DFT-HSE06 predicts that Li4MgN2 (space group #12) has a calculated smallest direct gap of 2.40 eV.

DFT-HSE06 gives Ca3SnO3Te (space group #31) a calculated smallest direct gap of 1.17 eV and a calculated band gap including spin-orbit coupling of 1.10 eV.

DFT-HSE06 gives Nb2WMo2O14 (space group Cm) a calculated smallest direct gap of 3.92 eV and a calculated band gap including spin-orbit coupling of 3.15 eV.

DFT-HSE06 gives Bi4V2O11 (space group P21/c) a calculated smallest direct gap of 3.57 eV.